{"formula": "HfZrSeO5", "sg": "Pm", "case": "-1% uniaxial strain along [010]", "xc": "r2SCAN+D3(BJ)", "remark": "doubtful", "hole mass (harmonic mean over directions) [m_e]": 0.607}
{"formula": "C₃BrN", "sg": "P2₁/m", "case": "at 2 gigapascals", "xc": "r2SCAN+D3(BJ)", "hole mass (harmonic mean over directions) [m_e]": 1.139}